Relaxed structures from a DFT study of the aqueous equilibrium [Ir(H2O)6]³⁺ + C6H5N3 ⇌ [Ir(C6H5N3)(H2O)5]³⁺ + H2O; ligand, in any protonation state: benzotriazole

They can include metastable forms and fragments. Learned potentials proposed many of the starting structures.

A dissolved species (6 C, 15 H, 1 Ir, 3 N and 5 O atoms, charge +3, singlet), relaxed in B3LYP-D4 in a continuum of water:
30
pbc="F F F"
Ir -1.123 -1.258 0.103
C 2.316 1.166 -0.123
C 2.985 2.394 -0.251
C 2.176 3.514 -0.354
C 0.757 3.425 -0.328
C 0.097 2.215 -0.199
C 0.909 1.07 -0.096
N 0.629 -0.275 0.035
N 1.734 -0.968 0.085
N 2.741 -0.126 -0.008
H 4.074 2.451 -0.27
H 2.639 4.498 -0.458
H 0.173 4.344 -0.412
H -0.989 2.149 -0.175
O -1.818 -0.362 -1.617
O -0.481 -2.192 1.826
O -0.28 -2.715 -1.085
O -2.051 0.208 1.221
O -2.941 -2.296 0.196
H 3.697 -0.486 0.013
H -1.187 -0.39 -2.36
H -2.063 0.576 -1.505
H -1.18 -2.282 2.501
H -0.137 -3.092 1.67
H 0.672 -2.852 -0.909
H -0.706 -3.588 -0.988
H -1.513 0.572 1.95
H -2.88 -0.108 1.627
H -3.383 -2.402 -0.666
H -2.868 -3.19 0.576

A dissolved species (6 C, 15 H, 1 Ir, 3 N and 5 O atoms, charge +3, singlet), relaxed in B3LYP-D4 in a continuum of water:
30
pbc="F F F"
Ir -0.847 1.463 0.187
C 1.959 -1.681 0.077
C 2.372 -2.991 -0.213
C 1.409 -3.818 -0.767
C 0.084 -3.368 -1.023
C -0.323 -2.076 -0.735
C 0.648 -1.226 -0.174
N 0.626 0.092 0.234
N 1.794 0.446 0.696
N 2.594 -0.596 0.61
H 3.39 -3.327 -0.012
H 1.67 -4.849 -1.016
H -0.632 -4.067 -1.46
H -1.34 -1.736 -0.925
O -1.238 1.147 -1.81
O -2.393 2.876 0.144
O -0.532 1.822 2.194
O 0.54 2.872 -0.395
O -2.291 0.076 0.686
H 3.561 -0.512 0.928
H -1.649 0.286 -2.013
H -0.45 1.215 -2.381
H -2.267 3.64 0.737
H -2.563 3.246 -0.742
H 0.393 2.035 2.425
H -1.07 2.552 2.555
H 0.323 3.775 -0.093
H 1.442 2.686 -0.068
H -3.147 0.495 0.896
H -2.064 -0.476 1.457

A dissolved species (6 C, 15 H, 1 Ir, 3 N and 5 O atoms, charge +3, singlet), relaxed in B3LYP-D4 in a continuum of water:
30
pbc="F F F"
Ir 0.361 1.647 -0.275
C -1.459 -2.138 0.065
C -1.477 -3.5 0.406
C -0.3 -4.006 0.933
C 0.854 -3.195 1.117
C 0.873 -1.852 0.779
C -0.317 -1.328 0.241
N -0.679 -0.073 -0.203
N -1.919 -0.074 -0.615
N -2.392 -1.292 -0.462
H -2.368 -4.112 0.263
H -0.253 -5.059 1.217
H 1.753 -3.65 1.538
H 1.76 -1.236 0.912
O -0.093 1.852 -2.277
O -1.33 2.665 0.32
O 0.891 1.534 1.712
O 2.076 0.647 -0.826
O 1.379 3.477 -0.37
H -3.357 -1.492 -0.734
H -0.954 1.477 -2.542
H -0.104 2.782 -2.573
H -2.159 2.241 0.023
H -1.359 3.582 -0.014
H 0.133 1.41 2.314
H 1.53 0.83 1.928
H 2.893 1.109 -0.558
H 2.143 0.516 -1.791
H 2.113 3.486 -1.011
H 1.764 3.753 0.482

A dissolved species (6 C, 15 H, 1 Ir, 3 N and 5 O atoms, charge +3, singlet), relaxed in B3LYP-D4 in a continuum of water:
30
pbc="F F F"
Ir 0.306 1.428 -0.796
C -1.4 -1.673 1.475
C -1.394 -2.952 2.056
C -0.257 -3.71 1.831
C 0.835 -3.225 1.059
C 0.829 -1.964 0.487
C -0.321 -1.184 0.71
N -0.688 0.085 0.317
N -1.873 0.382 0.776
N -2.307 -0.652 1.464
H -2.236 -3.315 2.647
H -0.193 -4.714 2.258
H 1.704 -3.87 0.917
H 1.666 -1.591 -0.102
O 1.302 2.869 -1.949
O -1.401 1.795 -1.892
O 2.021 1.058 0.288
O -0.129 2.904 0.575
O 0.757 -0.047 -2.164
H -3.229 -0.609 1.905
H 1.41 2.612 -2.883
H 2.198 3.075 -1.625
H -1.434 2.698 -2.26
H -2.233 1.676 -1.393
H 2.705 0.565 -0.202
H 2.449 1.874 0.61
H -0.956 2.757 1.074
H -0.214 3.787 0.169
H 1.712 -0.184 -2.309
H 0.369 0.124 -3.043

A dissolved species with 12 outer waters (6 C, 39 H, 1 Ir, 3 N and 17 O atoms, charge +3, singlet), relaxed in B3LYP-D4 in a continuum of water:
66
pbc="F F F"
Ir 0.342 0.099 -0.308
C -1.386 -3.023 1.927
C -1.391 -4.325 2.458
C -0.29 -5.109 2.155
C 0.78 -4.622 1.355
C 0.786 -3.339 0.832
C -0.328 -2.533 1.134
N -0.676 -1.235 0.807
N -1.832 -0.937 1.335
N -2.269 -1.986 2.001
H -2.218 -4.687 3.07
H -0.237 -6.13 2.54
H 1.623 -5.285 1.147
H 1.607 -2.975 0.221
O 1.398 1.477 -1.45
O -1.381 0.584 -1.337
O 2.06 -0.431 0.711
O 0.049 1.665 1.014
O 0.701 -1.398 -1.685
H -3.183 -1.91 2.521
H 1.371 1.391 -2.44
H 2.315 1.739 -1.164
H -1.276 1.389 -1.923
H -2.168 0.786 -0.76
H 2.717 -0.838 0.083
H 2.478 0.348 1.167
H -0.76 1.623 1.601
H -0.091 2.516 0.483
H 1.679 -1.55 -1.765
H 0.339 -1.218 -2.596
O -1.058 2.758 -2.836
H -0.349 2.459 -3.452
H -1.802 3.043 -3.387
O 0.991 1.436 -4.075
H 1.649 1.633 -4.758
H 0.603 0.556 -4.29
O -4.534 -1.595 3.457
H -4.274 -0.726 3.861
H -5.341 -1.415 2.951
O -0.255 -0.989 -4.155
H -1.222 -0.904 -4.195
H -0.032 -1.698 -4.78
O 4.988 0.367 -2.157
H 4.635 1.104 -1.609
H 4.866 0.652 -3.076
O 2.731 1.861 1.892
H 3.025 1.93 2.813
H 1.771 2.059 1.884
O 3.783 2.312 -0.588
H 3.943 3.247 -0.785
H 3.575 2.266 0.374
O -2.222 1.929 2.396
H -2.29 2.888 2.526
H -2.795 1.732 1.614
O -3.568 1.236 0.103
H -4.113 0.45 0.272
H -4.156 1.869 -0.339
O -0.454 3.847 -0.349
H 0.306 4.447 -0.406
H -0.633 3.566 -1.275
O 3.342 -1.569 -1.318
H 3.982 -0.913 -1.712
H 3.816 -2.41 -1.236
O -3.612 0.749 4.495
H -2.992 0.572 5.219
H -3.067 1.164 3.785
